First-principles data

Compound & System & Method & Remark & Result \\
\hline
amorphous InGaZnO4 of low density (5.53 g/cm³) & Ga atom (neighbours O at 1.82, 1.85 and 1.87 Å; H at 1.60 Å; nearest metal Zn at 2.88 Å; 1.6 Å from the defect) at an O vacancy holding two H (charge +2; as one H on metal and a hydroxyl; the missing O was bonded to 1 In and 2 Ga; nearest metals Ga at 1.7 Å, In at 2.2 Å, Ga at 2.5 Å, Zn at 3.0 Å and Ga at 3.5 Å) & r2SCAN & not checked against measurements; a learned potential made the glass; without the cell's charged background, about 0.2 eV higher per unit of positive charge; with the core hole its sign may differ & initial-state Ga 1s binding-energy shift (relative to its element's mean in the defect-free film) 0.26 eV; initial-state Ga 1s binding-energy shift (relative to the same atom without the defect) 0.40 eV \\
am-SiO$_{2}$ with a surface OH concentration of 4.1 per nm² & surface O atom (bonded to Si, and to Al of the adsorbate; 0.4 Å below the adsorbate-free surface's top heavy atom; one of 3 alike) beside the adsorbed product of the step O-H* + (O)2AlCl* → (O)3Al* + HCl (earlier: AlCl3 monomer binds at O-H and loses Cl as HCl, then the grafted group loses Cl as HCl to another O-H), surface concentration Γ = 0.69 nm⁻² & r²SCAN+rVV10 & one small patch, and a learned potential made the glass; the surface is metastable, as it has a lower form; the product may have lower forms & bond length O-Si 1.62 Å; bond length O-Al (to the adsorbate) 1.75 Å \\
Mo_4 on O-terminated TiN(111), O filling every site of the next N layer & most stable structure located, not reacted with the substrate & PBEsol & the same calculation in r2SCAN+rVV10 missed its lab check; an idealized termination & binding energy per atom against isolated adatoms (positive if bound) 0.47 eV; energy to detach one atom as an isolated adatom 1.40 eV; energy per atom relative to the bulk metal 2.66 eV; binding energy per atom against free atoms (positive if bound) 4.46 eV; energy to split into adsorbed clusters of 2 and 2 atoms 2.75 eV \\
gas-phase reaction Cu(hfac)(NH3) → Cu(hfac) + NH3 & hfac: hexafluoroacetylacetonato & a collision-limit estimate on PBE0-D3(BJ) & not checked against measurements & log10 of an upper bound on the high-pressure rate constant in s⁻¹ (200 °C) 1.8; log10 of an upper bound on the high-pressure rate constant in s⁻¹ (300 °C) 4.5; log10 of an upper bound on the high-pressure rate constant in s⁻¹ (400 °C) 6.3 \\